First-principles data

Crystal & Case & Functional & Remark & Result \\
\hline
Ni-B-W metallic glass (35 at.% B and 15 at.% W, balance Ni) & - & r2SCAN & a learned potential made the glass & harmonic vibrational heat capacity per unit mass at 500 K 0.378 J/g·K; harmonic vibrational heat capacity per unit mass at 600 K 0.387 J/g·K \\
amorphous Ge29Sb19Si13Se39 & - & r2SCAN+rVV10 & a learned potential made the glass & mass density (ρ) 4.610 g/cc; E 30.559 GPa; mean coordination number ⟨r⟩ 3.057; mean bond length ⟨d⟩ 2.502 angstrom; energy of formation from the elements -0.103 eV atom⁻¹ \\
a-Te-S-Ge (38 at.% S and 19 at.% Ge, balance Te) & - & r2SCAN+rVV10 & a learned potential made the glass; the alloy has partly unmixed; this method failed its lab check; its conductivities tend to be low & κ$_{AF}$(100 K) 0.129 W m-1 K-1; κ$_{AF}$(150 K) 0.138 W m-1 K-1; κ$_{AF}$(200 K) 0.142 W m-1 K-1; κ$_{AF}$(250 K) 0.145 W m-1 K-1; κ$_{AF}$(400 K) 0.148 W m-1 K-1; κ$_{AF}$(500 K) 0.148 W m-1 K-1 \\
a-Zr$_{2}$Al$_{2}$O$_{7}$ & N interstitial defect, mean over sites & HSE06 & this method failed its lab check; a learned potential made the glass & effective electron–electron correlation energy U (charge state 0) 0.22 eV; effective electron–electron correlation energy U (charge state -1) 0.93 eV; effective electron–electron correlation energy U (charge state -2) -0.73 eV \\
amorphous Ge28Sn8Te64 & - & r2SCAN+rVV10 & a learned potential made the glass; its conductivities tend to be high & κ$_{min}$ (Cahill-Pohl, 300 K) 0.26 W m-1 K-1; Cahill minimum lattice thermal conductivity κ$_{min}$ at high temperature 0.27 W m-1 K-1; speed of sound (longitudinal) 2.38 km/s; shear-wave velocity V$_{S}$ 1.28 km/s \\
amorphous tantalum lanthanum hafnium oxide (La/(Ta+La+Hf) = 0.36, Hf/(Ta+La+Hf) = 0.27) & - & r2SCAN+rVV10 & a learned potential made the glass & high-frequency dielectric constant 4.24; zero-frequency dielectric constant 21.5 \\
amorphous Al56Si44 oxynitride with 50% N & - & r2SCAN+rVV10 & a learned potential made the glass; this method failed its lab check; its conductivities tend to be low & diffuson thermal conductivity (Allen-Feldman) at 300 K 1.36 W m-1 K-1; thermal diffusivity at 300 K 0.607 mm²/s \\
a-Se-Sb (23 at.% Sb, balance Se) & - & r2SCAN+rVV10 & a learned potential made the glass; this method failed its lab check; its conductivities tend to be low & κ$_{AF}$(100 K) 0.137 W m-1 K-1; κ$_{AF}$(150 K) 0.144 W m-1 K-1; κ$_{AF}$(200 K) 0.147 W m-1 K-1; κ$_{AF}$(250 K) 0.148 W m-1 K-1; κ$_{AF}$(400 K) 0.150 W m-1 K-1; κ$_{AF}$(500 K) 0.150 W m-1 K-1 \\